{"formula": "platinum dialuminide", "sg": "Fm-3m, No. 225", "case": "interstitial argon (Arᵢ) diffusion, resting state: Ar_Pt + kicked-out Pt", "xc": "RPBE + harmonic transition-state theory on rescaled r2SCAN geometries and vibrations", "remark": "not checked against measurements; the lowest interstitial has a host atom off its site, which may take a high barrier to reach; in the undisturbed crystal it would dissolve less, bind to vacancies much more strongly and perhaps move faster; the saddle has a very soft mode, so its vibrations are rough; one saddle of the network is mostly a move of host atoms, with an assumed prefactor; reaching this path from the most stable site may cost more", "log10 of the diffusivity in m²/s (100 °C)": -27.3, "log10 of the diffusivity in m²/s (400 °C)": -18.2, "log10 of the diffusivity in m²/s (800 °C)": -13.9, "activation energy of diffusion (Arrhenius slope at 400 °C) [eV]": 1.52, "log10 of the diffusion prefactor D0 in m²/s (400 °C)": -6.7}
{"formula": "niobium trialuminide", "sg": "I4/mmm, No. 139", "case": "interstitial nitrogen (Nᵢ) diffusion, easiest diffusion direction, lying in (001)", "xc": "r2SCAN + harmonic transition-state theory", "remark": "not checked against measurements", "log10 of the diffusivity in m²/s (100 °C)": -22.6, "log10 of the diffusivity in m²/s (400 °C)": -15.2, "log10 of the diffusivity in m²/s (800 °C)": -11.7, "activation energy of diffusion (Arrhenius slope at 400 °C) [eV]": 1.24, "log10 of the diffusion prefactor D0 in m²/s (400 °C)": -5.9}
{"formula": "Ti2AlN", "sg": "P63/mmc", "case": "Cl migration by the interstitial mechanism, in the slowest direction, along [001]", "xc": "PBEsol + harmonic transition-state theory on rescaled r2SCAN geometries and vibrations", "remark": "not checked against measurements; one saddle of the network is mostly a move of host atoms, with an assumed prefactor; most of the impurity would be trapped at vacancies, so a measured diffusivity would be lower", "log10 of the diffusivity in m²/s (100 °C)": -73.6, "log10 of the diffusivity in m²/s (400 °C)": -42.9, "log10 of the diffusivity in m²/s (800 °C)": -28.7, "activation energy of diffusion (Arrhenius slope at 400 °C) [eV]": 5.09, "log10 of the diffusion prefactor D0 in m²/s (400 °C)": -4.7}
{"formula": "molybdenum mononitride", "sg": "Pnma, No. 62", "case": "interstitial carbon (Cᵢ) diffusion, C on the N site with that N atom displaced, slowest direction, along [100]", "xc": "RPBE + harmonic transition-state theory on rescaled r2SCAN geometries and vibrations", "remark": "not checked against measurements; a lower path may have been missed; most of the impurity would be trapped at vacancies, so a measured diffusivity would be lower; reaching this path from the most stable site may cost more", "log10 of the diffusivity in m²/s (100 °C)": -56.5, "log10 of the diffusivity in m²/s (400 °C)": -34.1, "log10 of the diffusivity in m²/s (800 °C)": -23.7, "activation energy of diffusion (Arrhenius slope at 400 °C) [eV]": 3.72, "log10 of the diffusion prefactor D0 in m²/s (400 °C)": -6.2}
{"formula": "titanium monosilicide", "sg": "Pnma, No. 62", "case": "interstitial iodine (Iᵢ) diffusion, in its stable configuration I displaces Si and occupies its site, along [100], where diffusion is fastest", "xc": "r2SCAN+rVV10 + harmonic transition-state theory on rescaled r2SCAN geometries and vibrations", "remark": "not checked against measurements; the lowest interstitial has a host atom off its site, which may take a high barrier to reach; in the undisturbed crystal it would dissolve less, bind to vacancies much more strongly and perhaps move faster; the small cell strains the interstitial, raising its energy; the small cell strains the saddle, raising its energy; one saddle of the network is mostly a move of host atoms, with an assumed prefactor; most of the impurity would be trapped at vacancies, so a measured diffusivity would be lower", "log10 of the diffusivity in m²/s (100 °C)": -35.1, "log10 of the diffusivity in m²/s (400 °C)": -22.3, "log10 of the diffusivity in m²/s (800 °C)": -16.5, "activation energy of diffusion (Arrhenius slope at 400 °C) [eV]": 2.10, "log10 of the diffusion prefactor D0 in m²/s (400 °C)": -6.6}
{"formula": "NiSi", "sg": "Pnma", "case": "C migration by the interstitial mechanism, in the fastest direction, along [100]", "xc": "r2SCAN + harmonic transition-state theory", "remark": "not checked against measurements; one hop wasn't confirmed by a DFT saddle, so a barrier may be higher; reaching this path from the most stable site may cost more", "log10 of the diffusivity in m²/s (100 °C)": -19.6, "log10 of the diffusivity in m²/s (400 °C)": -13.7, "log10 of the diffusivity in m²/s (800 °C)": -11.0, "activation energy of diffusion (Arrhenius slope at 400 °C) [eV]": 0.97, "log10 of the diffusion prefactor D0 in m²/s (400 °C)": -6.4}
{"formula": "Ta₂AlC", "sg": "P6₃/mmc, No. 194", "case": "interstitial nitrogen (Nᵢ) diffusion, direction of minimum diffusion coefficient: [001]", "xc": "PBEsol + harmonic transition-state theory on rescaled r2SCAN geometries and vibrations", "remark": "not checked against measurements; one saddle of the network is mostly a move of host atoms, with an assumed prefactor", "log10 of the diffusivity in m²/s (100 °C)": -89.1, "log10 of the diffusivity in m²/s (400 °C)": -51.7, "log10 of the diffusivity in m²/s (800 °C)": -34.3, "activation energy of diffusion (Arrhenius slope at 400 °C) [eV]": 6.22, "log10 of the diffusion prefactor D0 in m²/s (400 °C)": -5.1}
{"formula": "pentatitanium trisilicide", "sg": "P6₃/mcm, No. 193", "case": "interstitial chlorine (Clᵢ) diffusion, along the slowest direction, in the (001) plane", "xc": "RPBE + harmonic transition-state theory on rescaled r2SCAN geometries and vibrations", "remark": "not checked against measurements; one saddle of the network is mostly a move of host atoms, with an assumed prefactor", "log10 of the diffusivity in m²/s (100 °C)": -86.8, "log10 of the diffusivity in m²/s (400 °C)": -50.3, "log10 of the diffusivity in m²/s (800 °C)": -33.4, "activation energy of diffusion (Arrhenius slope at 400 °C) [eV]": 6.05, "log10 of the diffusion prefactor D0 in m²/s (400 °C)": -5.0}
{"formula": "nickel disilicide", "sg": "Fm-3m, No. 225", "case": "interstitial nitrogen (Nᵢ) diffusion", "xc": "PBEsol + harmonic transition-state theory on rescaled r2SCAN geometries and vibrations", "remark": "not checked against measurements", "log10 of the diffusivity in m²/s (100 °C)": -10.0, "log10 of the diffusivity in m²/s (400 °C)": -8.3, "log10 of the diffusivity in m²/s (800 °C)": -7.7, "activation energy of diffusion (Arrhenius slope at 400 °C) [eV]": 0.26, "log10 of the diffusion prefactor D0 in m²/s (400 °C)": -6.3}
{"formula": "iridium oxide", "sg": "P4₂/mnm, No. 136", "case": "interstitial argon (Arᵢ) diffusion, parallel to [001], where diffusion is fastest", "xc": "r2SCAN+rVV10 + harmonic transition-state theory on rescaled r2SCAN geometries and vibrations", "remark": "not checked against measurements; the small cell strains the saddle, raising its energy; most of the impurity would be trapped at vacancies, so a measured diffusivity would be lower", "log10 of the diffusivity in m²/s (100 °C)": -9.8, "log10 of the diffusivity in m²/s (400 °C)": -8.4, "log10 of the diffusivity in m²/s (800 °C)": -7.8, "activation energy of diffusion (Arrhenius slope at 400 °C) [eV]": 0.23, "log10 of the diffusion prefactor D0 in m²/s (400 °C)": -6.7}
{"formula": "Ta2C", "sg": "P-3m1", "case": "B migration by the interstitial mechanism, in the slowest direction, along [001]", "xc": "r2SCAN + harmonic transition-state theory", "remark": "not checked against measurements; one saddle of the network is mostly a move of host atoms, with an assumed prefactor; a lower path may have been missed", "log10 of the diffusivity in m²/s (100 °C)": -57.2, "log10 of the diffusivity in m²/s (400 °C)": -34.5, "log10 of the diffusivity in m²/s (800 °C)": -24.0, "activation energy of diffusion (Arrhenius slope at 400 °C) [eV]": 3.77, "log10 of the diffusion prefactor D0 in m²/s (400 °C)": -6.3}
{"formula": "OsAl", "sg": "Pm-3m, No. 221", "case": "interstitial argon (Arᵢ) diffusion", "xc": "r2SCAN+rVV10 + harmonic transition-state theory on rescaled r2SCAN geometries and vibrations", "remark": "not checked against measurements; the small cell strains the interstitial, raising its energy; the small cell strains the saddle, raising its energy; most of the impurity would be trapped at vacancies, so a measured diffusivity would be lower", "log10 of the diffusivity in m²/s (100 °C)": -13.3, "log10 of the diffusivity in m²/s (400 °C)": -10.6, "log10 of the diffusivity in m²/s (800 °C)": -9.3, "activation energy of diffusion (Arrhenius slope at 400 °C) [eV]": 0.46, "log10 of the diffusion prefactor D0 in m²/s (400 °C)": -7.1}
{"formula": "TiAlN2", "sg": "I41/amd", "case": "Ar migration by the interstitial mechanism, at rest Ar takes a site of N and pushes that atom out, in the slowest direction, along [001]", "xc": "r2SCAN + harmonic transition-state theory", "remark": "not checked against measurements; the small cell strains the interstitial, raising its energy; the small cell strains the saddle, raising its energy; most of the impurity would be trapped at vacancies, so a measured diffusivity would be lower", "log10 of the diffusivity in m²/s (100 °C)": -40.2, "log10 of the diffusivity in m²/s (400 °C)": -25.1, "log10 of the diffusivity in m²/s (800 °C)": -18.2, "activation energy of diffusion (Arrhenius slope at 400 °C) [eV]": 2.49, "log10 of the diffusion prefactor D0 in m²/s (400 °C)": -6.4}
{"formula": "Ti₂AlC", "sg": "P6₃/mmc, No. 194", "case": "interstitial nitrogen (Nᵢ) diffusion, direction of minimum diffusion coefficient: [001]", "xc": "r2SCAN + harmonic transition-state theory", "remark": "not checked against measurements; most of the impurity would be trapped at vacancies, so a measured diffusivity would be lower; reaching this path from the most stable site may cost more", "log10 of the diffusivity in m²/s (100 °C)": -54.2, "log10 of the diffusivity in m²/s (400 °C)": -32.2, "log10 of the diffusivity in m²/s (800 °C)": -22.1, "activation energy of diffusion (Arrhenius slope at 400 °C) [eV]": 3.64, "log10 of the diffusion prefactor D0 in m²/s (400 °C)": -5.0}